Calculations on a top Ga atom (originally bonded to 3 N and 2 Cl) carrying 2 NMe2 (the surface has 2 Cl fewer) on GaN(0001) with 75 % Cl coverage relative to top-layer Ga (1.05 nm² cell) with r²SCAN+rVV10 (remark: a state may be metastable; the polar slab has an unscreened field) yield a q_Bader(Ga) of 1.67 e, a net Bader charge of all ligands of -0.96 e, an outward atomic displacement of Ga of 2.76 Å, a bond length from the Ga atom to its nearest bonded surface atom of 2.26 Å and a number of surface bonds retained by the Ga atom of 1.